Calculated properties

Compound; Symmetry; Theory; Average Te-site bond length (first coordination sphere) [Å]
Rb2SrSn2Te4; C2/m; HSE06; 3.165
C2HgN2Te2; C2/m; HSE06+D3; 2.025
SnGeTe3; P21/c; r2SCAN+rVV10; 2.617